Crystal	Space group	Functional	Formation enthalpy [eV/atom]
V4ZnInN2	P-6m2	SevenNet-0 (machine-learned potential)	-0.64
La2GaSn2Ge	P-6m2	r²SCAN	-0.67